r2SCAN run on HfZrCoIr (space group No. 216) finished: electron occupation of the 5d subshell per iridium atom = 7.9, occupied Ir 5d band centre relative to E_F = -3.84 eV
r2SCAN+rVV10 run on SrMg2BiSb (space group No. 156) finished: electron occupation of the 6s subshell per bismuth atom = 1.8, occupied Bi 6s band center relative to the valence band maximum = -10.43 eV, electron occupation of the 6p subshell per bismuth atom = 5.0, occupied Bi 6p band center relative to the valence band maximum = -1.80 eV, electron occupation of the 5s subshell per antimony atom = 1.8, occupied Sb 5s band center relative to the valence band maximum = -8.95 eV
r2SCAN run on Ti2TaIr (space group No. 131) finished: electron occupation of the 3d subshell per titanium atom = 2.9, occupied Ti 3d band centre relative to E_F = -1.51 eV, electron occupation of the 5d subshell per tantalum atom = 4.1, occupied Ta 5d band centre relative to E_F = -2.22 eV, electron occupation of the 5d subshell per iridium atom = 7.9, occupied Ir 5d band centre relative to E_F = -3.28 eV
r2SCAN run on La2RhAu3Ge4 (space group P-4m2) finished: electron occupation of the 5d subshell per lanthanum atom = 2.1, occupied La 5d band centre relative to E_F = -2.70 eV, electron occupation of the 4f subshell per lanthanum atom = 0.2, occupied La 4f band centre relative to E_F = -2.00 eV, electron occupation of the 4d subshell per rhodium atom = 8.4, occupied Rh 4d band centre relative to E_F = -2.27 eV
r2SCAN+rVV10 run on Cu3ReCl2F6 (space group C2/m) finished: electron occupation of the 3d subshell per copper atom = 9.6, occupied Cu 3d band centre relative to E_F = -1.38 eV, electron occupation of the 5d subshell per rhenium atom = 4.3, occupied Re 5d band centre relative to E_F = -4.35 eV, electron occupation of the 3p subshell per chlorine atom = 5.5, occupied Cl 3p band centre relative to E_F = -4.29 eV
r2SCAN run on Ag2Pt3O8 (space group No. 12) finished: electron occupation of the 4d subshell per silver atom = 9.6, occupied Ag 4d band centre relative to E_F = -2.32 eV, electron occupation of the 5d subshell per platinum atom = 7.5, occupied Pt 5d band centre relative to E_F = -4.18 eV, electron occupation of the 2p subshell per oxygen atom = 4.8, occupied O 2p band centre relative to E_F = -4.16 eV
r2SCAN run on WRuIr2 (space group No. 63) finished: electron occupation of the 5d subshell per tungsten atom = 4.8, occupied W 5d band centre relative to E_F = -3.66 eV, electron occupation of the 4d subshell per ruthenium atom = 7.2, occupied Ru 4d band centre relative to E_F = -3.27 eV, electron occupation of the 5d subshell per iridium atom = 7.8, occupied Ir 5d band centre relative to E_F = -3.96 eV
r2SCAN run on BaHg(SeO3)2 (space group No. 148) finished: electron occupation of the 2p subshell per oxygen atom = 5.0, occupied O 2p band center relative to the valence band maximum = -2.68 eV
r2SCAN+U run on Rb4NaCe3O8 (space group R-3m) finished: electron occupation of the 2p subshell per oxygen atom = 4.9, occupied O 2p band centre relative to E_F = -3.38 eV
r2SCAN run on CuSi64 (space group No. 166) finished: electron occupation of the 3d subshell per copper atom = 9.7, occupied Cu 3d band centre relative to E_F = -4.88 eV, electron occupation of the 3p subshell per silicon atom = 2.8, occupied Si 3p band centre relative to E_F = -4.59 eV
r2SCAN run on KSrRhO3 (space group No. 12) finished: electron occupation of the 3p subshell per potassium atom = 6.0, occupied K 3p band centre relative to E_F = -13.57 eV, electron occupation of the 4d subshell per rhodium atom = 7.3, occupied Rh 4d band centre relative to E_F = -3.37 eV, electron occupation of the 2p subshell per oxygen atom = 5.1, occupied O 2p band centre relative to E_F = -3.49 eV
r2SCAN run on Eu3SiO6 (space group Cmc21) finished: electron occupation of the 2p subshell per oxygen atom = 4.9, occupied O 2p band centre relative to E_F = -4.02 eV
r2SCAN+rVV10 run on TlTaOBr4 (space group No. 5) finished: electron occupation of the 2p subshell per oxygen atom = 4.8, occupied O 2p band center relative to the valence band maximum = -3.76 eV, electron occupation of the 4p subshell per bromine atom = 5.3, occupied Br 4p band center relative to the valence band maximum = -2.06 eV
r2SCAN run on Sc6Ni5Pt (space group No. 65) finished: electron occupation of the 3d subshell per scandium atom = 1.9, occupied Sc 3d band centre relative to E_F = -2.32 eV, electron occupation of the 3d subshell per nickel atom = 8.9, occupied Ni 3d band centre relative to E_F = -2.05 eV, electron occupation of the 5d subshell per platinum atom = 9.0, occupied Pt 5d band centre relative to E_F = -4.19 eV
r2SCAN run on Ca2MgRuO6 (space group No. 12) finished: electron occupation of the 4d subshell per ruthenium atom = 5.4, occupied Ru 4d band centre relative to E_F = -5.04 eV, electron occupation of the 2p subshell per oxygen atom = 5.1, occupied O 2p band centre relative to E_F = -2.81 eV
r2SCAN run on Cu2MnSn (space group Fm-3m) finished: electron occupation of the 3d subshell per copper atom = 9.8, occupied Cu 3d band centre relative to E_F = -3.88 eV, electron occupation of the 3d subshell per manganese atom = 5.6, occupied Mn 3d band centre relative to E_F = -3.56 eV, electron occupation of the 5s subshell per tin atom = 1.5, occupied Sn 5s band centre relative to E_F = -8.75 eV